Calculated properties

Compound & System & Functional & Remark & Isotropic ¹¹B hyperfine coupling a [MHz] & Axial ¹¹B hyperfine coupling b (A∥ = a + 2b) [MHz] \\
\hline
cubic boron nitride & vacant nitrogen site neighboring magnesium at the boron position (Va$_\text{N}$–Mg$_\text{B}$), charge -1, spin 1/2, about Cs symmetry, nucleus: B with 4 N at 1.54 to 1.57 Å, 2.45 Å from the atom with the most spin, mean of 2 alike & DFT-HSE06 & in a test radical the isotropic part was over 25% off the all-electron value & 19.7 & 2.04 \\